formula	symmetry	method	remark	formation energy [eV/atom]	experiment
CaMn₃O₆	R3	LDA	doubtful: it includes the strain energy of another functional's geometry	-2.26	-
CdHgZn₂Te₄	P4̄2m	r²SCAN	-	-0.46	-
BaSrCu₂Zn₂	P3̄m1	r²SCAN	-	-0.12	-
HfNbSi₂O₇	C2	rSCAN	doubtful: it includes the strain energy of another functional's geometry	-2.89	-
SnGeS₂	Pm	rVV10	-	-0.48	-
V₃Mo₂Rh	P4/mmm	HSE06	doubtful: it includes the strain energy of another functional's geometry	-0.27	-
Sb₃Al₃N₂As₄	P3m1	MACE-MPA-0 (machine-learned potential)	-	0.01	-
TiIrRhPt	Pmmm	GGA-PBEsol	-	-0.79	-
Cs₂KZrOF₅	I4mm	HSE06	-	-3.25	-
NaRhS2	P-3m1	r2SCAN+D3(BJ)-ATM	-	-1.02	-
PbSc₂GeO₆	R3	r²SCAN	-	-2.62	-
SrZrV₂O₈	P3̄m1	GGA-PBEsol	-	-2.86	-
PdAu₇	Fm3̄m	GGA-PBEsol	-	-0.04	-
CdTiO3	Cmc21	vdW-DF2	-	-2.50	CdTiO3 (phase not stated): formation enthalpy = -1231 kJ/mol (298 K)
Rh₅Au	P4/mmm	GGA-PBEsol	-	0.07	-
YAu₂Al₃	P6/mmm	r2SCAN+SOC	-	-0.68	-
LiAgTaNbO₆	R3	rSCAN	-	-2.47	-
Lu2SiS	R-3m	r²SCAN	-	-1.49	-
MgCd₃Te₃S	Cm	HSE06	-	-0.76	-
CrMoSi₄C₆	P3m1	OFR2	-	0.04	-
HgZn2SeTe2	Imm2	PET-OMAD-S+D3(BJ) (machine-learned potential)	-	-0.28	-
Ca3Cd2	P-3m1	GGA-PBEsol	-	-0.23	-
SbAlNP	P2221	LDA	doubtful: it includes the strain energy of another functional's geometry	-0.23	-
HfFeIrIn	F-43m	RPA@r2SCAN	-	-0.45	-